First-principles data

With EV93, we obtain for a neutral zinc-on-scandium antisite (5-fold site) in Sc$_2$Zn$_2$O$_5$ (#160) (36-atom cell) (remark: doubtful: the moment doesn't fit the electron count, so bands are partly filled on this k-mesh) a calculated largest eigenvalue gap in the neighborhood of the Fermi level of 2.992 eV and a calculated highest occupied to lowest unoccupied eigenvalue gap of 0.000 eV. Calculations on a neutral H interstitial in CsNaPbF6 (P312) (27-atom cell) with TM yield a net spin magnetization integrated over the cell of 1 μB and a maximum local spin moment of 0.291 μB. With DFT-HSE06, we obtain for a film with its surfaces parallel to the (111) planes of Y$_2$Ni$_6$B (about 9 Å thick (on the ordered crystal's own axes), with Er for the outermost Y) an electronic DOS in a window of about ±0.2 eV centered on the Fermi energy of 0.281 states/eV per atom, a degree of spin polarisation around E$_F$ of 45.15 % and a maximum local spin moment of 3.029 μB. With DFT-r2SCAN, we obtain for the (110) Ag$_2$PdO$_2$ surface (#12) (5.6 Å film) an E$_{vac}$ − E$_{CBM}$ of 5.33 eV. With DFT-r2SCAN, we obtain for a neutral F interstitial in MgVF6 (R-3) (32-atom cell) a maximum change in position of a host atom of 1.084 angstrom. Calculations on a neutral lead-on-selenium antisite (next to 2 Cd, 1 Pb and 3 Sn) in PbCdSn$_2$Se$_4$ (#2) (32-atom cell, from the pure elements) with DFT-HSE06 (remark: doubtful: it includes the strain energy of another functional's geometry) yield an energy of formation of 2.37 eV. Calculations on the (110) HfZr$_3$VN$_5$ surface (#107) (9.0 Å film) with DFT-r2SCAN (remark: not the ground state) yield a magnetic moment per atom of 0.24 Bohr magnetons per atom. Calculations on the (11$\bar{2}$0) InAsF$_6$ surface (#148) (11.4 Å film) with DFT-HSE06 yield an E$_{vac}$ − E$_{VBM}$ of 8.71 eV. Calculations on Nb$_8$CuRh$_7$ (#12) (far pair) with DFT-HSE06 (remark: doubtful: it includes the strain energy of another functional's geometry) yield an energy of the pair relative to the two isolated defects of 0.083 eV. Calculations on a neutral gallium-on-iridium antisite (4-fold site) in Ca$_2$Ir$_3$ZnGa$_4$ (#115) (30-atom cell) with DFT-PBEsol yield an average displacement of first-nearest-neighbor atoms away from the defect site of 0.080 angstrom and a maximum change in position of a host atom of 0.100 angstrom. Calculations on Cs$_4$BeAsP (#160) with PET-OMAD-S (machine-learned potential) yield a compression modulus of 15 GPa. Calculations on In substituting for Au (site 4 of 4) in Mn2Au9Ag (P4/mmm) (1 in 18) with PBEsol+DMFT (remark: not the ground state) yield a max. long-lived d moment (PM state) of 3.900 μB and a maximum short-time (τ = 0) d-shell moment of 3.974 μB. Calculations on silver on the copper site (site 2 of 2) in copper(II) tantalate (#71) (1 in 4) with DFT-r2SCAN yield a calculated largest eigenvalue gap in the neighborhood of the Fermi level of 0.979 eV. As measured, undoped CuTa2O6 (phase not stated) has a band gap of 2.4 eV. Calculations on a sheet of CuC3NH4I (P-1) (2 layers) with SOGGA yield an E$_{vac}$ − E$_{CBM}$ of 3.36 eV. Calculations on the (110) surface of Hf2TiNi (P4/mmm) (8.8 Å film) with r²SCAN+rVV10 yield a calculated band gap of 0.00 eV. Calculations on a film with its surfaces parallel to the (10$\bar{1}$0) planes of Na$_3$Ba$_3$As$_2$Bi (about 7 Å thick (on the ordered crystal's own axes), with Sr for the outermost Ba) with DFT (LDA) yield an E$_{vac}$ − E$_{CBM}$ of 2.82 eV. With DFT-PBEsol, we obtain for a neutral Sn vacancy (site 6 of 6) in Sn3Ge2 (C2) (30-atom cell, Ge-rich) an energy of formation of 1.87 eV. With DFT-HSE06, we obtain for a neutral manganese-on-calcium antisite (site 3 of 5) in Ca$_5$MnP$_4$ (#8) (30-atom cell) (remark: not the ground state) a calculated largest eigenvalue gap in the neighborhood of the Fermi level of 1.417 eV, a calculated highest occupied to lowest unoccupied eigenvalue gap of 1.417 eV, a net spin magnetization integrated over the cell of 20 μB and a maximum local spin moment of 4.608 μB. Calculations on silver on the strontium site in Sr$_2$Cu$_3$O$_5$ (#65) (1 in 8) with SOGGA (remark: doubtful: it includes the strain energy of another functional's geometry) yield a substitution energy E$_{sub}$ of 6.27 eV. Calculations on ordered Sn$_{1.5}$Si$_{5.5}$C (#156) with vdW-DF3-opt1 (remark: doubtful: it includes the strain energy of another functional's geometry) yield a ΔE$_f$ of 0.35 eV atom⁻¹. With DFT-r2SCAN, we obtain for Sc4PdAg3 (P4/mmm) an a-axis lattice constant of 3.366 angstrom, a length of lattice vector c of 13.69 angstrom, a ρ$_{calc}$ of 6.531 g cm⁻³, an average distance from each atom to its closest neighbor of 2.916 angstrom and a shortest interatomic distance of 2.870 angstrom. Calculations on antimony on the tungsten site in α-tungsten diphosphide (1 in 12) with optB88-vdW (remark: doubtful: it includes the strain energy of another functional's geometry) yield a substitution energy E$_{sub}$ of 4.31 eV. Calculations on the (11$\bar{2}$0) Cu$_2$Sb$_3$ surface (#167) (14.0 Å film) with DFT-r2SCAN (remark: doubtful: this method may have relaxed the cell to another structure than the given one) yield an electronic DOS in a window of about ±0.2 eV centered on the Fermi energy of 0.363 states/eV per atom. Calculations on RbCdInIBr$_5$ (#1) with DFT-HSE06 yield a calculated band gap of 3.54 eV.